Crystal & Symmetry & Theory & Result \\
\hline
Y$_2$Co$_3$Si & R$\bar{3}$m & r²SCAN & magnetic ordering (Curie) temperature 457 K; T$_{ord}$ (mean field) 598 K; paramagnetic Curie–Weiss temperature 598 K; magnon bandwidth 531 meV \\
Sr2Rh4PdSb3 & P-4m2 & r²SCAN & real dielectric function ε$_1$(633 nm) -1.1; imaginary part of the dielectric function at 633 nm 13 \\
FeZnSb$_2$ & P$\bar{3}$m1 & r²SCAN & EFG V$_{zz}$ (Sb) 5.48 ×10²¹ V/m²; EFG asymmetry parameter η at the Sb site 0.07; size of the Sb NMR quadrupolar coupling C$_Q$ 72.0 MHz; highest pure quadrupole resonance frequency of antimony 21.6 MHz \\
La$_{10}$MgGa$_9$O$_{30}$ & P$\bar{1}$ & r²SCAN & average La Bader charge 2.15 e; average Mg Bader charge 1.75 e; average Ga Bader charge 2.00 e; average O Bader charge -1.38 e \\
Ba2HfTe2S2 & I4/mmm & r2SCAN+rVV10 & per-atom electron population of the occupied Ba(5p) states 6.0; occupied Ba 5p band centre relative to the VBM -12.83 eV; per-atom electron population of the occupied Hf(5d) states 2.8; per-atom electron population of the occupied Te(5s) states 1.8; occupied Te 5s band centre relative to the VBM -9.88 eV; per-atom electron population of the occupied Te(5p) states 5.1 \\
Ba$_3$Sr$_2$Mg$_2$Au$_4$ & P$\bar{3}$m1 & r2SCAN+rVV10 & intensity reflection coefficient at 450 nm 66 %; intensity reflection coefficient at 550 nm 66 %; intensity reflection coefficient at 633 nm 69 %; intensity reflection coefficient at 650 nm 70 % \\
SrZn$_4$ & I4/mmm & r²SCAN & bulk modulus 56 GPa \\
Ba$_2$FeGe$_2$O$_7$ & P$\bar{4}$2$_1$m & r2SCAN+U & in-plane (ab) electron effective mass 0.45 m_e; effective electron mass in the c direction 0.47 m_e \\
Sr$_2$NiPuO$_6$ & P2$_1$/c & r2SCAN+U & E$_f$ -2.69 eV atom⁻¹ \\
Ir2VGa & P4/mmm & r²SCAN & net magnetic moment μ 0.00 Bohr magnetons per atom \\
Y3Mg2C & Cmmm & r²SCAN & average Y Bader charge 1.28 e; average C Bader charge -2.43 e \\
C$_{14}$H$_{14}$ClN$_3$O$_2$ & P2$_1$ & r2SCAN+rVV10 & electron effective mass along the b axis 1.7 m_e; electron m* (∥ a) 14 m_e \\
Lu$_5$Re$_2$C$_7$ & Cmmm & r²SCAN & ρλ along the worst axis 126 ×10⁻¹⁶ Ω m² \\
BaGe$_2$O$_2$N$_2$ & Pbcn & r²SCAN & average volume of barium atoms by Bader partitioning 24.1 Å³; average volume of germanium atoms by Bader partitioning 8.4 Å³; average volume of oxygen atoms by Bader partitioning 16.1 Å³; average volume of nitrogen atoms by Bader partitioning 14.8 Å³ \\
C$_{16}$H$_{12}$CdN$_{10}$S$_2$ & P$\bar{1}$ & r2SCAN+rVV10 & formation energy relative to the convex hull 259 meV/atom; E$_{coh}$ per atom 4.99 eV atom⁻¹; volumetric mass density 1.85 g/cm3 \\
FeCo$_2$InC & P4/mmm & r²SCAN & bulk modulus 190 GPa \\